DFT results

CH2C(C)C(C)CHO(a) → CH2C(C)C(C)CO(a) + H(a) on the Ru(0001) facet | RPBE//rev-vdW-DF2 (remark: not checked against measurements) | reaction energy (each species adsorbed separately): -0.05 eV
the reaction MoF2* → MoF* + F* on Mo(110) precovered with 10.7 C per nm², 1.12 nm² cell | optB88-vdW//rev-vdW-DF2 (remark: this method puts whole depositions too far uphill; the surface itself rearranges; the layer rearranges into a higher form than its reference, and a lower one may exist; the layer rearranges into a lower form than its reference; the layer has a lower arrangement that the search missed; may include a further rebuilding of the surface) | reaction energy (each species adsorbed separately): 0.46 eV
amorphous SiO2 surface with an OH density of 4.1 nm⁻², reaction O-H* + O-HfI3* → (O)2HfI2* + HI (later ligand exchange; following O-H* + HfI4 → O-HfI3* + HI; the grafted Hf is bonded to one O and one OH of the surface), 1.45 nm² cell | HSE06-D3(BJ)//r²SCAN+rVV10 (remark: not checked against measurements; one patch of a glass that a learned potential made) | reaction energy (to the separated products): 0.77 eV | reaction energy (to the separated products, at the best site found): 0.64 eV | reaction energy (to the adsorbed products, before desorption): 0.24 eV | desorption energy of the gaseous product: 0.53 eV